First-principles data

| Compound | System | Method | Remark | Result |
|---|---|---|---|---|
| α-cristobalite SiO2(101) surface with 4.9 Si-H groups per nm² | reaction aniline → NHPh* + H* (by N-H scission, opening one of the surface's Si-O bonds), lateral cell area: 1.63 nm² | optB88-vdW//r²SCAN+rVV10 | r2SCAN+rVV10 missed its lab check on barriers | activation barrier from the adsorbed state 1.98 eV; transition-state energy referenced to the reactants at infinite separation 1.40 eV |
| freestanding (010)-oriented monoclinic Hf0.5Zr0.5O2 (P21/c) thin film with a thickness of 6 cation layers | alternating Hf and Zr planes, in-plane lattice parameters relaxed, as-cut areas used, clean surfaces | one-shot HSE06 on r²SCAN+rVV10 orbitals and geometries | not checked against measurements; the k-mesh can miss a band edge | depth of the valence band maximum below the higher of the two surface vacuum levels 9.06 eV; IP (surface with the lower vacuum level) 9.03 eV; EA (higher-vacuum-level surface) 3.70 eV; electron affinity Eea of the termination with the lower vacuum energy 3.67 eV; computed energy gap (counting any surface states) 5.36 eV |
| isolated Ru adatom on a pseudomorphic Rh monolayer on Ir(111) | - | r²SCAN+rVV10 | the added element's arrangement is assumed | nearest-neighbor Rh distance at the saddle point of the minimum-barrier hop 2.39 Å; height h at the TS of the most favorable hop, above the top atom of the clean surface 1.91 Å; q_Bader(TS), lowest-barrier hop 0.25 e; adatom spin moment magnitude (Hirshfeld) at the lowest-barrier hopping saddle point 2.62 μB |
| aqueous cleavage of the Si-N bond of Si(OH)3-NHSiH3 (a cluster model of silicon nitride) by HO2⁻ (keeping its O-O bond) | 3 additional explicit water molecules, 1 M etchant, associative mechanism | r²SCAN-D4/SMD//B3LYP-D4 | this method missed its lab check; ωB97M-V's Si-N barriers are far below those from measured etch rates | Gibbs free energy of activation ΔG‡ at 25 °C for the greatest climb from the reactants or any previously reached minimum 45.4 kJ mol⁻¹; log10(k_Eyring/s⁻¹) per bond at 25 °C with 1 mol/L etchant 4.8 |
| Pt_3 cluster on 1L-WS2 | before reaction with the surface | r²SCAN+rVV10 | this method missed its lab check | energy of the heaped or upright form less the flat-lying form -0.67 eV |
| non-crystalline Si3N4 with 4.3 surface NH2 and 4.3 surface NH per square nanometer | reaction Ru(PhEt)(Et-chd) → Ru(PhEt)* + Et-chd (Ru(PhEt)(Et-chd) = (1-ethyl-1,4-cyclohexadiene)(ethylbenzene)ruthenium), in-plane cell area 1.16 nm², pressure of the gas 10 Pa | transition-state theory on optB88-vdW//r²SCAN+rVV10 | r2SCAN+rVV10 missed its lab check on sticking probabilities; a lower path may exist; an approximate top, which may be no true saddle; crowded by its periodic images; its edge-sharing tetrahedra may be unusually reactive; one patch of a glass that a learned potential made; the slab has a lower form | activation energy for reaction out of the adsorbed state from the Arrhenius equation at 250 °C 2.12 eV; common logarithm of the forward reaction rate coefficient (per second, from the adsorbed state) at 250 °C -5.3 |
| InGaZnO4 (amorphous, low density, 5.53 g/cm³) | In atom (bonded to 5 O at 2.06 to 2.32 Å), quenched sample no. 1, free of defects | r²SCAN with semicore states | such values missed their lab check, which had only other elements; a learned potential made the glass | ¹¹⁵In quadrupolar coupling constant C_Q -333 MHz |
| CH2NH2(ads) → CH2(ads) + NH2(ads) on CoSi2(111) with Si termination | - | rev-vdW-DF2 | not checked against measurements | surface reaction energy ΔE, each adsorbate in its own cell -0.86 eV |